With PBEsol+D3(BJ), we obtain for cubic ordered Al0.75Ga0.25P (P-43m) an average volume per atom of 20 Å^3/atom. With PBEsol, we obtain for trigonal AuPd2Sn2 (P3m1) an average volume per atom of 19 Å^3/atom. With PET-MAD-S 1.6 (machine-learned potential), we obtain for Ga2Al3Sb5 (Imm2) an average volume per atom of 29 Å^3/atom. With PET-OMat-S (machine-learned potential), we obtain for tetragonal Co2FeLa4MnSi4 (I-42m) an average volume per atom of 20 Å^3/atom. With vdW-DF-C09, we obtain for AlB3P4 (P-43m) an average volume per atom of 14 Å^3/atom. With PBE, we obtain for NiPt3GeSi3 (Pm) an average volume per atom of 15 Å^3/atom. Calculations on tetragonal ordered Sc0.5In0.5N (P4/mmm) with PBE yield an average volume per atom of 12 Å^3/atom. With PBE, we obtain for orthorhombic ordered Hf0.25Ti0.75Si0.5Ge0.5 (Fmmm) an average volume per atom of 16 Å^3/atom.